Computed values

Within r²SCAN, tantalum phosphide [Cmcm, #63] is found to have a largest P–ligand distance in the first coordination shell of 2.811 Å.
Ag3P11 [Cm, #8] (biaxial ε_∥ = +1%, (100) plane) was studied in r²SCAN (remark: doubtful: the result may have an error that comes from the set-up or the analysis), where its largest P–ligand distance in the first coordination shell equals 2.579 Å.
Al6Ga2N6AsP [Cm, #8] (+3% strain applied along the [100] axis) was studied in r²SCAN, where its largest P–ligand distance in the first coordination shell equals 2.308 Å and its mean transverse strain ε_trans equals -0.579 %.
ordered In0.8Al0.2P0.6Sb0.4 [Imm2, #44] (under 4 GPa pressure) was studied in HSE06, where its largest P–ligand distance in the first coordination shell equals 2.543 Å and its change in cell volume equals -5.634 %.
Within r2SCAN+D3(BJ), Po3AsP [P2/c, #13] (biaxial ε_∥ = +1.5%, (100) plane) is found to have a largest P–ligand distance in the first coordination shell of 3.224 Å.
Ti3TaP4 [C2, #5] (under 12 GPa pressure) was studied in r²SCAN, where its largest P–ligand distance in the first coordination shell equals 2.500 Å and its change in cell volume equals -6.430 %.
Ga6InP4Sb3 [Cm, #8] (+1% strain applied along the [010] axis) was studied in r²SCAN, where its largest P–ligand distance in the first coordination shell equals 2.566 Å and its mean transverse strain ε_trans equals -0.212 %.
In3PAs2 [Imm2] was studied in r²SCAN, where its largest P–ligand distance in the first coordination shell equals 2.577 Å.
Within HSE06, Ga3Al5PAs7 [Pm] (+1.6% uniaxial strain along [001]) is found to have a largest P–ligand distance in the first coordination shell of 2.416 Å and a mean transverse strain ε_trans of -0.298 %.
Within HSE06, BaSi7P10 [P1, #1] (biaxial ε_∥ = +1.6%, (001) plane) is found to have a largest P–ligand distance in the first coordination shell of 2.323 Å and a strain along the (001) plane normal of -0.741 %.
CH7P7O4 [Pc] (-1% biaxial strain in the (100) plane) was studied in HSE06+D3, where its largest P–ligand distance in the first coordination shell equals 2.268 Å and its strain along the (100) plane normal equals 0.420 %.
Within r²SCAN, antimony phosphide [C2/m, #12] (under 1 GPa pressure) is found to have a largest P–ligand distance in the first coordination shell of 2.198 Å and a change in cell volume of -3.162 %.
Au2BaP4 [Fddd, #70] (under 6 GPa pressure) was studied in HSE06, where its largest P–ligand distance in the first coordination shell equals 2.341 Å and its change in cell volume equals -11.55 %.
Ga3In3P2Sb4 [Cm] (+1.5% biaxial strain in the (001) plane) was studied in PBEsol, where its largest P–ligand distance in the first coordination shell equals 2.661 Å and its strain along the (001) plane normal equals -0.820 %.
Within r2SCAN+D3(BJ), C16H24B2P2 [P-1, #2] is found to have a largest P–ligand distance in the first coordination shell of 1.899 Å.
C4H8N3O4P [P1, #1] (under 1.5 GPa pressure) was studied in HSE06+D3, where its largest P–ligand distance in the first coordination shell equals 1.563 Å and its change in cell volume equals -7.508 %.
ordered GaP0.2As0.8 [Imm2, #44] was studied in r²SCAN, where its largest P–ligand distance in the first coordination shell equals 2.393 Å.
phosphorus trifluoride [Ama2, #40] (biaxial ε_∥ = +1.5%, (100) plane) was studied in HSE06+D3, where its largest P–ligand distance in the first coordination shell equals 1.578 Å and its strain along the (100) plane normal equals -0.854 %.
Within HSE06+D3, POCl3 [Pmn21, #31] (under 4.5 GPa pressure) is found to have a largest P–ligand distance in the first coordination shell of 1.451 Å and a change in cell volume of -27.65 %.
Within r²SCAN, Ga2Al6P6BiSb [Cm, #8] (under 1.5 GPa pressure) is found to have a largest P–ligand distance in the first coordination shell of 2.405 Å and a change in cell volume of -1.900 %.
Within r²SCAN, La4Cu4As3P [Imm2] (at 6 GPa) is found to have a largest P–ligand distance in the first coordination shell of 2.302 Å and a change in cell volume of -5.496 %.
Within r²SCAN, In3AlP2Sb2 [Amm2] (-1% uniaxial strain along [100]) is found to have a largest P–ligand distance in the first coordination shell of 2.608 Å and a mean transverse strain ε_trans of 0.266 %.
Within HSE06, Ga3AlP2As2 [Fmm2] (+1.5% biaxial strain in the (100) plane) is found to have a largest P–ligand distance in the first coordination shell of 2.413 Å and a strain along the (100) plane normal of -0.710 %.